Computed values

| Crystal | Symmetry | System | Functional | Remark | Electron effective mass m* [m₀] |
|---|---|---|---|---|---|
| Cs2LiYI6 | Fm-3m | +2% uniaxial strain along [110] | DFT-PBEsol | - | 0.84 |
| C<sub>3</sub>H<sub>9</sub>ClSi | P2<sub>1</sub>/m | - | r2SCAN+D3(BJ)-ATM | - | 0.54 |
| Sr<sub>2</sub>CN<sub>2</sub>H<sub>2</sub> | P-3m1 | - | DFT-PBEsol | - | 0.81 |
| PdPbCl6 | R-3m | - | rev-vdW-DF2 | - | 0.28 |
| Ba<sub>2</sub>TiSnO<sub>6</sub> | P4/mmm | shear strain of +1.8% between the [001] and [110] directions | DFT-HSE06 | - | 0.38 |
| rhombohedral perovskite LaGaO<sub>3</sub> | - | shear strain of +5.4% between the [0001] and [1-100] directions | OFR2 | - | 0.47 |
| C13H10N4Se5 | C2 | - | rVV10 | doubtful: the cells may differ in a second way, such as a distortion that only some of them made, so their differences needn't come from the stated change | 2.16 |
| BeMgHgSe<sub>3</sub> | Cm | - | DFT-PBEsol | - | 0.14 |